{"compound": "ordered Nb₀.₅Ta₀.₅N", "space_group": "P6̄m2, no. 187", "system": "P6̄m2 site ordering, fraction of unlike pairs = 62%", "method": "PET-MAD-S 1.6 (machine-learned potential)", "ΔE relative to the P6̄m2 ordered structure (25% unlike pairs) [meV/atom]": -2.565}